{"compound": "GaAuZr", "space_group": "F-43m", "method": "PBEsol", "remark": "doubtful", "static dielectric constant κ": 25}
{"compound": "LuAlO3 (LuAP)", "space_group": "Imma", "method": "LAK", "remark": "doubtful: it includes the strain energy of another functional's geometry", "enthalpy of formation [eV/atom]": -3.6}
{"compound": "Re2CoSn3", "space_group": "Cmmm", "method": "SevenNet-0 (machine-learned potential)", "enthalpy of formation [eV/atom]": 0.2}
{"compound": "TiHfSi2O8", "space_group": "C222", "system": "-1.5% strain applied along the [010] axis", "method": "PET-MAD-S 1.6+D3(BJ) (machine-learned potential)", "mean atomic volume [Å^3/atom]": 10}